HSEsol run on K2ZrTaO6 (Fm-3m, No. 225), Hf substituting for Zr (Hf_Zr), substitution level 1/4 finished: DOS near EF (about ±0.4 eV) = 0.380 states/eV per atom
PET-OMat-S (machine-learned potential) run on Nb3MoRu (C2/c, No. 15), vanadium substituting for Mo, substitution level 1/6 finished: substitution energy = 0.13 eV
OFR2 run on La2Zn2Al3 (P2_1/m, No. 11) finished: DOS near EF (about ±0.4 eV) = 0.549 states/eV per atom
r²SCAN run on Ni2SnAs (Pmmn, No. 59), In substituting for Sn (In_Sn), substitution level 1/8 finished: substitution energy = -0.01 eV